Within r²SCAN, interstitial H near the Si(001)/Si2N2O interface (host a-Si2N2O, depth from interface 2: 0.4 Å, bonded neighbors: 1 N at q = +1, 1 N at q = -1) (remark: one site in one model; one charge is only metastable; the H stays a proton, with its electrons on the stack's own atoms; the same calculation in HSE06 missed its lab check) is found to have a transition level above valence band of Si (+1/0) of 1.43 eV and a transition level above valence band of Si (+1/-1) of 1.05 eV.
The reaction Zn-O + H2 → Zn-H + H-O of one molecule with one Zn-O bond in a-Zn2SiO4 (one Zn–O bond (3.4 Å, chosen for a low saddle-point energy), Zn under attack 3-fold coordinated by O, leaving O shared by 1 Si and 1 Zn at 107° and 120° to the bond) was studied in rev-vdW-DF2 on r²SCAN+rVV10 geometries (remark: barely checked against measurements; a learned potential made the glass; other bonds change too; probably about 0.2 eV too low, to judge by coupled cluster on molecules; the search is unsure in glasses with a metal; reducing the cations instead may be far more favourable; the attacked bond doesn't fully break; counted from a lower form of the glass), where its transition-state energy (relative to the free gas and the empty glass) equals 0.15 eV.
Within r²SCAN+rVV10, hexafluoroacetylacetone (enol) adsorbed on Si(111), with one Cl on each top Si atom (coverage 0.87 per nm², intact) (remark: not checked against measurements) is found to have an adsorption energy (negative if bound) of -0.43 eV.
Within HSE06, F on O's site next to S on O's site in monoclinic HfO2 [P21/c] (charge 0, spin 1/2, on the O site with 3 Hf at a mean 2.08 Å and the O site with 3 Hf at a mean 2.08 Å, about C1 symmetry, nucleus: Hf with 7 O at 2.05 to 2.26 Å, 3.17 Å from the atom with the most spin) (remark: this charge is never the stable one) is found to have a net spin on the atom (in its Voronoi cell) of 0.140 electrons, a net s spin on the atom (in its PAW sphere) of 0.001 electrons, a net p spin on the atom (in its PAW sphere) of 0.002 electrons and a net d spin on the atom (in its PAW sphere) of 0.119 electrons.
Within r²SCAN, a P dopant on a S site complexed with a Cl dopant on a S site in 2H-MoS2 [P6_3/mmc, hexagonal] (2H stacking, cell parameters taken from experiment, defect charge 0) is found to have a Bader charge of Mo (mean over 3 atoms 1.8 Å from the defect's centre) of 1.15 e and a Bader charge of S (mean over 11 atoms 3.5 Å from the defect's centre) of -0.62 e.
Within harmonic transition-state theory on r²SCAN+rVV10//rev-vdW-DF2, AlCl2F* → AlCl2* + F* on the Al-terminated D0₂₃ ZrAl3(110) surface (remark: the same calculation in rev-vdW-DF2 missed its lab check on barriers) is found to have a log10 of the forward rate constant in s⁻¹ (200 °C) of 6.8, a log10 of the forward rate constant in s⁻¹ (300 °C) of 8.0, a log10 of the forward rate constant in s⁻¹ (400 °C) of 8.8, a log10 of the backward rate constant in s⁻¹ (300 °C, per site at unit coverages) of 10.2 and a log10 of the reaction probability per collision from the gas (300 °C) of 0.0.
Within r²SCAN ΔSCF on r²SCAN+rVV10 geometries, a surface Ga atom (bonded to 3 O, and to N of the adsorbate; 1.1 Å below the adsorbate-free surface's top heavy atom) beside the adsorbed product of the step Hf(NMe2)3* → Hf(NMe2)2* + NMe2* (earlier: Hf(NMe2)4 dissociates at its bond to NMe2) on bare a-InGaZnO4 (surface coverage 0.86 nm⁻²) (remark: its lab check passed, but had no case like this; one small patch, and a learned potential made the glass; the product may have lower forms) is found to have a core-level Ga 2p3/2 binding-energy shift (relative to the substrate's own line) of -0.01 eV, an initial-state part of the Ga 2p3/2 shift (relative to the substrate's own line) of -0.17 eV and a final-state (screening) part of the Ga 2p3/2 shift (relative to the substrate's own line) of 0.16 eV.
A C atom (in C14H18Ru; bonded to H and 2 C, and to Ru of the surface; C-C 1.43 to 1.47 Å, C-surface Ru 2.19 Å) of reacted Ru(EtCp)2 (rearranged) on clean Ru(0001) (surface coverage 0.99 nm⁻²) was studied in r²SCAN on r²SCAN+rVV10 geometries (remark: other products may be lower), where its Bader charge of C (ground state) equals -0.13 e, its Bader charge of C (with the core hole, counting its charge) equals -1.22 e and its adsorbate's gain of Bader electrons with the core hole (which overstates the charge transfer) equals 0.86.
A P dopant on a Si site complexed with a F dopant on an O site in orthorhombic Si2N2O [Cmc2_1, orthorhombic] (lowest formation energy configuration for each q) was studied in r²SCAN (remark: not checked against measurements), where its lowest principal value of the elastic dipole (positive if it expands the crystal) (charge -2, Fermi level at the valence band top) equals 14.0 eV, its middle principal value of the elastic dipole (positive if it expands the crystal) (charge -2, Fermi level at the valence band top) equals 17.6 eV and its highest principal value of the elastic dipole (positive if it expands the crystal) (charge -2, Fermi level at the valence band top) equals 22.0 eV.
the gas-phase abstraction SiH(N(CH3)2)3 + OH → SiH(N(CH2)(CH3))(N(CH3)2)2 + H2O was studied in ωB97X-D3(BJ), where its reaction entropy at 298 K and 1 bar equals 18.1 J/(mol K) and its zero-point contribution to the reaction enthalpy equals -2.0 kJ/mol.
A P monovacancy complexed with a Cd dopant on a Ga site in GaP (charge +1, spin 1/2, about Cs symmetry, nucleus: P with 4 Ga at 2.36 Å, 5.79 Å from the atom with the most spin, mean of 2 alike) was studied in HSE06 (remark: this charge is never the stable one; the isotropic part lacks core polarization), where its isotropic ³¹P hyperfine coupling a equals 14.3 MHz and its axial ³¹P hyperfine coupling b (A∥ = a + 2b) equals 1.23 MHz.
Within LAK on r²SCAN geometries, an O atom (bonded to 1 In and 2 Ga; to 2 In and 2 Ga without the defect; 3.27 Å from the defect) at an O vacancy holding one H (charge -1; as H on metal; the missing O was bonded to 1 In and 2 Ga; nearest metals Ga at 1.8 Å, In at 2.1 Å, Ga at 2.4 Å, In at 3.0 Å and Ga at 3.6 Å) in amorphous ternary oxide containing indium and gallium in a mole ratio of 1 to 2 (remark: such values missed their lab check; a learned potential made the glass; it may ionize in a larger cell; metals trap two of the electrons, and in HSE06 such forms are almost never as stable as charge +1) is found to have a quadrupole coupling C_Q of ¹⁷O of -3.35 MHz.
Si on Al's site next to a vacancy of Al in rhombohedral LaAlO3 [R-3c] (charge -2) was studied in r²SCAN, where its Bader charge of O (one atom 0.3 Å from the defect's centre) equals -1.48 e, its Bader charge of La (one atom 2.6 Å from the defect's centre) equals 2.15 e, its Bader charge of O (mean over 2 atoms 2.6 Å from the defect's centre) equals -1.57 e, its Bader charge of O (mean over 2 atoms 2.7 Å from the defect's centre, the lower in value of 2 sorts there) equals -1.57 e, its Bader charge of O (mean over 2 atoms 2.7 Å from the defect's centre, the higher in value of 2 sorts there) equals -1.45 e and its Bader charge of O (mean over 2 atoms 2.9 Å from the defect's centre) equals -1.45 e.
a-Ru54Al36C10 (prepared by the melt-quenching technique) was studied in LDA on PBEsol geometries (remark: a learned potential made the glass), where its density of states at the Fermi level equals 0.65 states/(eV atom).
Within HSE06 ΔSCF on r²SCAN+rVV10 geometries, a C atom (bonded to 3 H and N; C-N 1.43 Å) of intact adsorbed Ta(NMe2)5 on bare monoclinic ZrO2(-111) (coverage 0.75 per nm²) (remark: its lab check passed, but had no case like this; partly dissociated, with a bond stretched by over 18%) is found to have a core-level C 1s binding energy (from the vacuum level of the adsorbate-free surface, calibrated to one measured line) of 290.80 eV.
Within RPBE//rev-vdW-DF2, the Al(CH3)3* → Al(CH3)2* + CH3* step on a mixed Al/Rh-terminated RhAl(110) slab carrying 3.0 co-adsorbed CH2CHCH2 per nm² (periodic surface cell of 1.01 square nanometres) (remark: the barrier may be too high, as the path starts above the reactants' lowest state; the saddle has no imaginary mode on a rigid slab; the layer rearranges into a higher form than its reference, and a lower one may exist; the clean surface's value is doubtful) is found to have an energy of the transition state less that on the clean surface, both relative to the gas of 1.68 eV.